First-principles data

formula, case, method, remark, spread (standard deviation) of initial-state 1s core-level shifts among nitrogen atoms [eV]
m-HfO2(010) with TiN(001) top and bottom electrodes and 7.5 additional O atoms per nm², mean line of the regular N atoms inside the electrode in a stack, PBEsol on r2SCAN geometries, one small model of the interface, 0.08